Calculated properties

Q: What does DD-PBE0 on HSE06 geometries give for a Zn–Ge defect pair (Zn_Si–Ge_Si) in elemental silicon (Si) (charge -1, spin 1/2, about Cs symmetry, nucleus: Si with 4 Si at 2.35 to 2.36 Å, 5.95 Å from the atom with the most spin, mean of 2 alike) (remark: sensitive to the k-mesh; the isotropic part lacks core polarization)?
A: The isotropic hyperfine interaction with the ²⁹Si nucleus is -11.3 MHz and the ²⁹Si dipolar hyperfine coupling T (A∥ = a_iso + 2T) is -4.00 MHz.